DFT results

hcp Hf (P63/mmc), (10-10) surface, 11.0 Å film by PBEsol → E_surf 2.06 J/m2
CuPt-ordered In₀.₅Ga₀.₅Sb, (11-20) surface plane, 9.1 Å film by PET-OMAD-S (machine-learned potential) → E_surf 0.43 J/m2